DFT results

Mo2RhPt (Pmm2), -0.8% biaxial strain in the (100) plane
functional: MACE-MPA-0 (machine-learned potential)
elastic strain energy: 2.492 meV per atom
average in-plane normal stress (+ tensile, − compressive): -3.342 GPa